Relaxed structures from a DFT study of the gas-phase oxidative addition Ir(acac) + NH3 → IrH(acac)(NH2); acac: acetylacetonate

They can include metastable forms and fragments. Learned potentials proposed many of the starting structures.

A free molecule (5 C, 10 H, 1 Ir, 1 N and 2 O atoms, singlet), relaxed in ωB97X-D3(BJ):
19
pbc="F F F"
Ir 1.252 -0.795 -1.426
C -2.803 0.58 -0.63
H -3.346 0.981 0.237
H -2.827 1.316 -1.449
H -3.308 -0.328 -0.992
C -1.367 0.254 -0.305
O -0.708 -0.251 -1.271
C -0.859 0.501 0.977
H -1.515 0.942 1.726
C 0.448 0.154 1.343
C 0.925 0.373 2.757
H 1.804 1.036 2.741
H 0.147 0.81 3.396
H 1.25 -0.59 3.181
O 1.315 -0.36 0.566
H 1.774 0.557 -1.922
N 2.377 -1.56 -2.713
H 2.461 -2.559 -2.865
H 2.981 -1.06 -3.351
